Zn2HgBe3Te6 (P3m1), neutral Te monovacancy (next to 3 Be and 1 Zn), pure-element reservoirs, 36-atom supercell by SevenNet-l3i5 (machine-learned potential) => E_form 3.04 eV
Ag6InSb (P4/mmm), neutral Sb vacancy, 32-atom cell by DFT-r2SCAN => N(E) within ~0.4 eV of EF 0.264 states/eV per atom
Mo2Zn3O9 (P2_1/m), substitutional P on the O site (site 5 of 7), 1 out of 36 by DFT-HSE06 => substitution energy 5.24 eV
NaAlI4 (I-4), (100) surface, 7.1 Å film by r2SCAN+rVV10 => VBM depth below vacuum 6.85 eV
Ge5Si7C4 (P1), neutral Ge monovacancy (site 1 of 5), supercell of 32 atoms by DFT-HSE06 => N(E) within ~0.4 eV of EF 0.135 states/eV per atom
Ti5In2Sn (I4/mmm), (100) surface, 6.2 Å film by DFT-HSE06 => computed band gap 0.00 eV
AlPt8 (I4/mmm) by DFT-HSE06 => computed band gap 0.00 eV
Ga4IrRu2Sr (R-3m), neutral native Sr interstitial, supercell of 32 atoms by DFT-PBEsol => N(E) within ~0.4 eV of EF 0.543 states/eV per atom
AuMgCa2 (P4/mmm), neutral Ca monovacancy, pure-element reservoirs, 32-atom supercell by r2SCAN+SOC (remark: doubtful: it includes the strain energy of another functional's geometry) => E_form 1.52 eV
Cs4SSe (R-3m), substitutional Cl on the S site, 1 out of 4 by DFT (LDA) (remark: doubtful: it includes the strain energy of another functional's geometry) => substitution energy -0.26 eV
Ni2GeO4 (I41/amd), Pt substituting for Ni, 1 in 8 by DFT-PBEsol => cell spin magnetic moment 14 μB, largest single-site spin moment (m_max) 1.531 μB
Ru3NbGe2 (P4/mmm) by rev-vdW-DF2 => N(E) within ~0.2 eV of EF 0.570 states/eV per atom
SnLa2Ge2 (P4/mbm) by DFT-PBEsol => N(E) within ~0.4 eV of EF 0.461 states/eV per atom
YZrAs (P4/nmm), P substituting for As, 1 in 8 by r2SCAN+rVV10 => N(E) within ~0.4 eV of EF 0.722 states/eV per atom
Ga2Y8InMg5 (I4mm), distant pair by DFT-PBEsol => N(E) within ~0.4 eV of EF 0.824 states/eV per atom, pair interaction energy (negative = attractive) 0.033 eV
Ga2TeS, substitutional Sn on the Ga site (next to 1 Ga and 3 Te) in a sheet, 1 out of 18 by DFT-PBEsol => substitution energy 1.24 eV
SnPbCa2O6 (P2_1/c) by r2SCAN+rVV10 (remark: doubtful) => directionally averaged hole effective mass (harmonic mean) 2.044 mₑ
Mg2CaAsSb (P3m1), (11-20)-oriented surface, 6.7 Å thick layer by r2SCAN+rVV10 (remark: doubtful: it includes the strain energy of another functional's geometry) => E_surf 0.91 J m-2
Cu4TiHf2Si4 (C2/m), neutral Cu-on-Si antisite defect (next to 2 Cu, 4 Hf, 1 Si and 2 Ti), pure-element reservoirs, 33-atom supercell by DFT-r2SCAN => E_form 0.90 eV
AlIn2Zr3 (P4/mmm), neutral interstitial H atom, supercell of 24 atoms by WC => N(E) within ~0.4 eV of EF 0.668 states/eV per atom
body-centered cubic vanadium, substitutional Pt, with 12.5% platinum by DFT (LDA) => N(E) within ~0.4 eV of EF 1.048 states/eV per atom
Sn8Ni7 (P2/m), neutral Ni-on-Sn antisite defect (next to 7 Ni), Ni-rich environment, 30 atoms per supercell by SevenNet-l3i5 (machine-learned potential) => E_form 0.68 eV
VCsS3 (P-1), (100)-oriented surface, 10.3 Å thick layer by DFT-r2SCAN => largest single-site spin moment (m_max) 1.248 μB
PbHfSr2O6 (P2_1/c) by vdW-DF-C09 (remark: doubtful) => directionally averaged hole effective mass (harmonic mean) 1.206 mₑ
As2SSe2 (C2/m), substitutional Cl on the Se site (3-fold site), 1 out of 12 by rMGGAC => computed widest DOS gap near the Fermi level EF 0.780 eV, computed E_LUMO − E_HOMO 0.323 eV [experiment: undoped As2SSe2 (amorphous): optical gap = 1.62 eV (298 K, glass; edge at 15% transmission, 0.178 cm thick (absorption about 8 cm-1), optical transmission)]
Al2Cu2S3Se (C2), substitutional Zn on the Al site, 1 out of 8 by r2SCAN+SOC => substitution energy 1.34 eV
MoIr8 (I4/mmm), (100) surface, 16.3 Å film by DFT-r2SCAN => work function Φ 4.79 eV
Ta3N5 (Cmcm), Sn substituting for Ta (site 2 of 2), 1 in 18 by vdW-DF2 => computed widest DOS gap near the Fermi level EF 1.550 eV, computed E_LUMO − E_HOMO 0.000 eV
Pd3Mg4 (R-3), neutral interstitial H atom, supercell of 28 atoms by DFT-r2SCAN => N(E) within ~0.4 eV of EF 0.343 states/eV per atom
Zn6Mg2S7Se (P3m1) by DFT-HSE06 => computed widest DOS gap near the Fermi level EF 2.831 eV, computed E_LUMO − E_HOMO 2.831 eV
Rb3As2 (C2/c) by DFT-HSE06 => computed band gap 0.00 eV
Cd2SeTe (P4/nmm), (100)-oriented surface, 6.2 Å thick layer by sX-LDA (remark: doubtful: this k-mesh is coarse for a metal) => work function Φ 5.04 eV